First-principles data

| Compound | Space group | System | Functional | Remark | Result |
|---|---|---|---|---|---|
| LuYRu2Si2 | No. 99 | - | hybrid DFT (HSE06) | - | calculated VBM–CBM gap 0.00 eV |
| Cs3RbN6Br2 | No. 75 | - | DFT (LDA) | - | conduction-band effective mass 0.73 m₀ |
| PdPtNi2GeSi | P4mm | - | DFT (r2SCAN) | without LO-TO splitting | highest phonon wavenumber at q = 0 (without LO–TO splitting) 414 cm-1 |
| Cd2PbHgSTe3 | No. 6 | - | DFT-PBEsol | - | atomic volume 34.4 Å³/atom |
| GaAlSb2 | R3m | +1.2% biaxial strain in the (0001) plane | WC | doubtful: the gap is so narrow that the bands may be crossed or inverted | calculated minimum direct band gap 0.088 eV |
| FePdNi4 | No. 216 | - | vdW-DF-cx | doubtful | net magnetization 0.86 Bohr magnetons per atom |
| Sc2CuAl | No. 38 | - | DFT (r2SCAN) | - | density of states within about 0.2 eV of the Fermi energy 0.800 states/eV per atom; ⟨vF⟩ 3.103 10⁵ m/s; orientationally averaged unscreened plasma frequency 3.597 eV; ρ0λ averaged over transport directions 14.19 10⁻¹⁶ Ω m² |
| In2GaAlO6 | No. 187 | - | PBEsol+D3(BJ) | - | mh* (harmonic average over directions) 1.681 m₀ |